At the DFT (r2SCAN) level, an In atom (bonded to 5 O; 3.43 Å from the defect) at an O vacancy holding one H (charge +1; as H on metal; the missing O was bonded to 3 In; nearest metals In at 2.0 Å, In at 2.3 Å, In at 3.4 Å, In at 3.6 Å and In at 3.8 Å) in non-crystalline In-Zn oxide of metal composition In:Zn = 2:1 (remark: such values missed their lab check, which had only other elements; a learned potential made the glass) shows a C_Q(¹¹⁵In) of 119 MHz and a quadrupolar asymmetry of 0.22.
According to HSE06 on r²SCAN geometries, an In atom (bonded to 6 O at 2.13 to 2.25 Å) (the lower in coupling of 2 such) in non-crystalline In-Ga oxide of metal composition In:Ga = 2:1 (defect-free, quenched sample 4) (remark: such values missed their lab check, which had only other elements; a learned potential made the glass) has a C_Q(¹¹⁵In) of -73 MHz.